DFT results

Task: estimate the rev-vdW-DF2 result for the band of the bend of OH bonded to Si (mixed with the motion of the slab's own bonds; the 3rd highest in wavenumber of 3 such; one mode per cell) at the reacting site before the step O-H* + SiMe3(NEt2) → O-SiMe2(NEt2)* + CH4 on amorphous SiO2 with 4.1 OH per nm² (1.5 nm² cell) (remark: not checked against measurements; one small patch, and a learned potential made the glass; less sure, as it couples to atoms that were held).
Answer: infrared intensity (per cell, field normal to the surface) 15 km/mol